{"compound": "CdNiSe4Sn", "space_group": "I-4", "method": "r²SCAN", "remark": "not the ground state; doubtful: the run may have ended in a false, metastable or unconverged electronic or spin state", "softest optical mode frequency at q = 0 (negative if unstable) [cm-1]": -666.5}
{"compound": "Mg3SeTe3Zn", "space_group": "Cm", "system": "-0.75% biaxial strain parallel to (100)", "method": "HSE", "softest optical mode frequency at q = 0 (negative if unstable) [cm-1]": 42.28}